A C atom (bonded to 3 H and N; C-N 1.46 Å; one of 4 alike) of intact adsorbed Hf(NMe2)4 on (0001)-oriented wurtzite-phase ZnO, surface-hydroxylated to 5.6 bridging OH groups/nm² (coverage 0.92 × 10¹⁴ cm⁻²) was studied in r2SCAN ΔSCF on r2SCAN+rVV10 geometries (remark: its lab check passed, but had no case like this; the slab has an unscreened polarization field; the slab's own field lowers the top's lines by roughly 0.2 eV against the substrate's; a bond of the surface opens), where its C 1s core-level binding energy (CLBE, from the surface's pre-adsorption vacuum level, aligned to one measured peak) equals 288.53 eV. A surface C atom (bonded to 3 H, and to C of the adsorbate; 1.2 Å above the adsorbate-free surface's top heavy atom) beside reacted benzaldehyde (turned into C8H9O (with CH3 from the slab, on Si)) on OSiMe3- and OH-terminated amorphous SiO2 (2.1 and 2.1 per nm², respectively) (coverage 0.69 × 10¹⁴ cm⁻²) was studied in PBEsol ΔSCF on r2SCAN+rVV10 geometries (remark: its lab check passed, but had no case like this; one small patch, and a learned potential made the glass; the surface is metastable, as it has a lower form; other products may be lower), where its C 1s core-level binding energy (CLBE, from the surface's pre-adsorption vacuum level, aligned to one measured peak) equals 289.75 eV. A C atom (in C4F4; bonded to F and 2 C; C-F 1.34 Å, C-C 1.35 to 1.48 Å) of reacted hexafluorobutadiene (split into 2 × F (on Al) and C4F4 (on Al)) on adsorbate-free Al (111) facet (coverage 0.91 × 10¹⁴ cm⁻²) was studied in RPBE ΔSCF on r2SCAN+rVV10 geometries (remark: its lab check passed, but had no case like this; other products may be lower), where its BE(C 1s) relative to the Fermi edge with single-line experimental calibration equals 285.26 eV. Within HSE06 ΔSCF on r2SCAN+rVV10 geometries, a C atom (in C2H8NSi; bonded to 3 H and N; one of 2 alike) of reacted SiH3(NMe2) (split into C2H8NSi (on N and Si) and H (on Si)) on adsorbate-free β-Si3N4(0001) (coverage 0.67 × 10¹⁴ cm⁻²) (remark: its lab check passed, but had no case like this; the surface is metastable, as it has a lower form; other products may be lower) is found to have a C 1s core-level binding energy (CLBE, from the surface's pre-adsorption vacuum level, aligned to one measured peak) of 291.84 eV. Within PBEsol ΔSCF on r2SCAN+rVV10 geometries, a C atom (in C2H3O; bonded to 3 H and C) of reacted acetic acid (split into C2H3O (on O and Pt) and OH (on Pt)) on (2×2)-O_fcc/Pt(111) at θ_O = 0.25 (coverage 0.94 × 10¹⁴ cm⁻²) (remark: other products may be lower) is found to have a BE(C 1s) relative to the Fermi edge with single-line experimental calibration of 284.37 eV. A C atom (in CH3AlCl; bonded to 3 H and Al) of reacted AlMe2Cl (split into CH3AlCl (on Ga and N) and CH3 (on Ga)) on bare GaN (10-10) substrate (coverage 1.01 × 10¹⁴ cm⁻²) was studied in HSE06 ΔSCF on r2SCAN+rVV10 geometries (remark: its lab check passed, but had no case like this; other products may be lower), where its C 1s core-level binding energy (CLBE, from the surface's pre-adsorption vacuum level, aligned to one measured peak) equals 288.40 eV. A C atom (bonded to 3 H and C) of intact adsorbed HNEtMe on Ru(0001) slab with an ordered (2×2) overlayer of O adatoms in threefold hcp positions (¼ monolayer) (coverage 0.99 × 10¹⁴ cm⁻²) was studied in PBEsol ΔSCF on r2SCAN+rVV10 geometries (remark: its lab check passed, but had no case like this; the hole is probably overscreened in this small cell), where its BE(C 1s) relative to the Fermi edge with single-line experimental calibration equals 285.22 eV. Within RPBE ΔSCF on r2SCAN+rVV10 geometries, a C atom (bonded to 3 C and Hf; one of 2 alike) of intact adsorbed Hf(MeCp)2Me(OMe) on adsorbate-free Mo (110) facet (coverage 0.65 × 10¹⁴ cm⁻²) (remark: its lab check passed, but had no case like this; partly dissociated, with a bond stretched by over 18%; at best metastable, as a reacted form is lower) is found to have a BE(C 1s) relative to the Fermi edge with single-line experimental calibration of 285.00 eV.